Simulation summary

compound  case  functional  remark  dopant–vacancy pair binding energy, adjacent Mo vacancy, positive if attractive [eV]
Au on Mo's site in amorphous Mo2C  mean over sites  PBEsol on r2SCAN geometries  not checked against measurements; a learned potential made the glass; some hops differ from the host atom's; sites were chosen for an easy hop of the host's atom  0.39